* Ta(110)/wz-Zn0.67Mg0.33O(0001)/Ta(110) heterostructure under short-circuit conditions, 8 cation planes, ordered, zigzag minority-cation chains, bcc Ta matched to film, single domain: r2SCAN+rVV10 (remark: this method missed its lab check; an interface reacted; carriers spilled into the film in r2SCAN+rVV10, so barriers and fields reflect a pinned band edge, not the interface; includes any change in the interface's bonding) Φ_n(P away from electrode) − Φ_n(P toward electrode) -0.11 eV, effective screening length λ_eff -0.006 Å
* Os (P6_3/mmc, No. 194), tensile loading in the [10-10] direction, uniaxial stress state: DFT-PBEsol (remark: the same calculation in r2SCAN missed its lab check; in r2SCAN an instability sets in before the peak) ideal tensile strength σ_ideal at the first Cauchy stress maximum 54.0 GPa
* reaction Ru(Me-amd)2(CO)2* → Ru(Me-amd)(CO)2* + Me-amd* on Ru(0001) precovered with 7.5 O per nm², 1.59 nm² cell, Me-amd: N,N'-dimethylacetamidinate: RPBE//rev-vdW-DF2 (remark: the barrier may be far too high, as the path may not begin at the reactant's lowest pose) apparent activation energy relative to the gas-phase reactant 1.95 eV
* gas-phase ion-pair formation e⁻ + Co(CO)2(NO)(PMe3) → Co(CO)2(NO)⁻ + PMe3⁺ + e⁻: B2GP-PLYP-D3(BJ)//ωB97X-D3(BJ) (remark: not checked against measurements) minimum energy thermochemically required for the reaction at 0 K 8.05 eV